With r²SCAN, we obtain for fluorite-type NbH2 (Fm-3m) a density of 6.71 g/cm³, an energy above competing phases of -32 meV/atom and a states at Fermi level of 0.31 per eV per atom.